Calculated properties

Formula, Space group, System, Method, Remark, m_e* [m₀]
tetragonal NaLaTi₂O₆, "P4/mmm, no. 123", cell parameters taken from NaLaSn₂O₆, SCAN, doubtful, 0.75
MgZnSn2O6, R3, -, revTPSS, -, 0.24
Ag4CuBr5, R3m, -, LDA, -, 0.15
rhombohedral ZnAl₄As₄S, "R3m, no. 160", "-3.6% biaxial strain in (0001), no Poisson relaxation", TASK, -, 0.32
triclinic C₁₀H₈N₂S, "P1̄, no. 2", under 1.5 GPa pressure, r2SCAN+D3(BJ), -, 2.39
Zn2MoO4, C2/c, "+2.4% uniaxial strain along [010], other dimensions held", WC, doubtful, 0.51
monoclinic CH₇N₇O₄, "Pc, no. 7", under 2 GPa pressure, LAK, -, 4.05
AuTaBr6, R-3, at 4 GPa, mTASK, -, 0.80
orthorhombic Ag₃PSe₄, "Pmn2₁, no. 31", -, r²SCAN, -, 0.18
orthorhombic ZrGeO₄, "Pmmm, no. 47", -, r²SCAN, -, 0.31
rhombohedral Pb₂ScBiO₆, "R3̄, no. 148", uniaxial strain ε = -0.75% along [0001], optPBE-vdW, -, 0.55
rhombohedral Li₇NbO₆, "R3, no. 146", -, PBEsol, -, 2.51
tetragonal Na₂CdSiS₄, "I4̄2m, no. 121", -, MN15-L, -, 0.29
InGaSSe, -, "nanosheet, biaxially strained in plane by +0.75%", r²SCAN, -, 0.32
tetragonal SnSi₅C₆, "P4̄m2, no. 115", -, SCAN, doubtful, 0.29
monoclinic C₆H₇NO₃, "P2₁/m, no. 11", -, rVV10, -, 2.95
monoclinic C₆Cl₂N₂S₄, "P2₁/c, no. 14", under 6 GPa pressure, r2SCAN+D4, -, 0.87
monoclinic WO₃, "P2₁/c, no. 14", -, r2SCAN+rVV10, -, 0.67
tetragonal TeCl₄, "I4₁/amd, no. 141", -, r2SCAN+D3(BJ), doubtful: two programs disagree under rev-vdW-DF2, 1.33
rhombohedral SrSnZr₂O₆, "R3, no. 146", under 16 GPa pressure, PBEsol, -, 0.66
CaAsO3, R-3, -, r²SCAN, -, 0.40
monoclinic In₂Ga₄Te₅Se, "Cm, no. 8", -, r2SCAN+D3(BJ), -, 0.20
tetragonal BeMgGe₂P₄, "I4̄, no. 82", -, PBEsol, doubtful, 0.41
monoclinic C₁₆H₆F₄N₂O₂, "P2₁/c, no. 14", under 2 GPa pressure, rVV10, doubtful: two programs disagree under rVV10, 3.81